Calculated properties

DFT-PBEsol gives ordered Sn0.5Si4.5C (space group Cm) (-1% uniaxial strain along [010]) an a-axis lattice constant of 12.24 Å, a lattice constant b of 3.553 Å, a cell length c of 10.38 Å, a mass density of 3.203 g/cm^3, a nearest-neighbor distance averaged over all atoms of 2.083 Å and a minimum first-shell coordination distance d_min of C of 1.911 Å.
DFT (LDA) predicts that Cs2Ge2Cl3Br3 (space group Cm) has an a-axis lattice constant of 7.472 Å, a lattice constant b of 7.462 Å, a cell length c of 10.52 Å, a mass density of 4.286 g/cm^3, a nearest-neighbor distance averaged over all atoms of 2.762 Å and a conventional unit-cell parameter β of 90.32 deg.
DFT-PBEsol predicts that In2AuGaP4 (space group Pmm2) (-2.4% biaxial strain in the (100) plane) has an a-axis lattice constant of 4.130 Å, a lattice constant b of 8.006 Å, a cell length c of 5.379 Å, a mass density of 5.791 g/cm^3, a nearest-neighbor distance averaged over all atoms of 2.384 Å and a minimum first-shell coordination distance d_min of Ga of 2.321 Å.
DFT-PBE gives MgFeO3 (space group R-3) an a-axis lattice constant of 4.954 Å, a cell length c of 13.71 Å, a mass density of 4.381 g/cm^3 and a nearest-neighbor distance averaged over all atoms of 1.920 Å.
DFT-PBE gives pyrite-type PdSe2 (-0.5% biaxial strain in the (111) plane) an a-axis lattice constant of 6.262 Å, a mass density of 7.153 g/cm^3, a nearest-neighbor distance averaged over all atoms of 2.495 Å, a minimum first-shell coordination distance d_min of Se of 2.431 Å, a longest Se bond length in the first coordination shell of 2.631 Å and a strain perpendicular to the (111) plane of 0.572 %. In the lab, unstrained PdSe2 (distorted pyrite-type orthorhombic, Pbca) shows a density of 6.77 g/cm³.
rVV10 gives Sn4Ge4Se7Te (space group Pm) (+1% uniaxial strain along [100]) an a-axis lattice constant of 9.117 Å, a lattice constant b of 4.135 Å, a cell length c of 11.79 Å, a mass density of 5.405 g/cm^3, a nearest-neighbor distance averaged over all atoms of 2.716 Å and a minimum first-shell coordination distance d_min of Te of 2.822 Å.
DFT-PBEsol gives a freestanding sheet of NbMoS4 an a-axis lattice constant of 3.233 Å, a lattice constant b of 5.609 Å, a nearest-neighbor distance averaged over all atoms of 2.409 Å and a thickness d from the bottommost to the topmost atom of 3.113 Å.
DFT-PBE predicts that BaTiTe2H2 (space group Pmm2) (+1.5% biaxial strain in the (100) plane) has an a-axis lattice constant of 3.817 Å, a lattice constant b of 4.264 Å, a cell length c of 7.699 Å, a mass density of 5.862 g/cm^3, a nearest-neighbor distance averaged over all atoms of 2.368 Å and a minimum first-shell coordination distance d_min of H of 1.812 Å.